Simulation summary

crystal & space group & case & theory & remark & average electronic part of the relative permittivity & directionally averaged long-wavelength refractive index \\
\hline
CdHgS$_4$Zn$_2$ & P3m1, #156 & (0001) in-plane biaxial strain of -3% & PBE & doubtful & 7.410 & 2.722 \\